Si_Ga near the a-Al2O3/a-InGa3Zn2O8 interface, at a depth of 0.3 Å in amorphous InGa3Zn2O8 from interface 1, 4-fold coordinated by O by DFT-HSE06 (remark: one site in one model; shallow levels aren't counted) -> stable charge across the gap of amorphous InGa3Zn2O8 1 e